Simulation summary

TaAl (P-6m2) by PBE -> lowest optical phonon frequency at Γ (imaginary shown as negative) 169.0 cm⁻¹
3R-WS2 (R3m), at 1.5 GPa by PBE+D3(BJ) -> lowest optical phonon frequency at Γ (imaginary shown as negative) 299.9 cm⁻¹
MoRu (P4/mmm) by LDA -> lowest optical phonon frequency at Γ (imaginary shown as negative) 162.9 cm⁻¹
TaWMo₂As₄ (P-6m2) by SevenNet-l3i5 (machine-learned potential) -> lowest optical phonon frequency at Γ (imaginary shown as negative) -129.4 cm⁻¹
CdZnSSe (P3m1), on the lattice of HgZnSSe by PBEsol -> lowest optical phonon frequency at Γ (imaginary shown as negative) 47.35 cm⁻¹
InBNP (P3m1) by PBEsol -> lowest optical phonon frequency at Γ (imaginary shown as negative) 126.8 cm⁻¹
IrSi₂ (Fm-3m), -1.2% uniaxial strain parallel to [001] by PET-OMAD-S (machine-learned potential) -> lowest optical phonon frequency at Γ (imaginary shown as negative) 262.1 cm⁻¹
manganese titanate (Imma) by rigid-ion Morse (force field) (remark: not the ground state) -> lowest optical phonon frequency at Γ (imaginary shown as negative) -58.31 cm⁻¹
tungsten trioxide (Pm-3m), ε_biax = +1.6% in the (110) plane, all other strains zero by PBE+rVV10L -> lowest optical phonon frequency at Γ (imaginary shown as negative) -338.4 cm⁻¹
Ga₅AlP₄As₂ (P3m1) by PET-OMat-S (machine-learned potential) -> lowest optical phonon frequency at Γ (imaginary shown as negative) 39.57 cm⁻¹
Cs₃NbO₈ (I-42m) by MACE-MPA-0 (machine-learned potential) -> lowest optical phonon frequency at Γ (imaginary shown as negative) 49.48 cm⁻¹
ScInYN3 (P-3m1) by PBE -> lowest optical phonon frequency at Γ (imaginary shown as negative) 70.30 cm⁻¹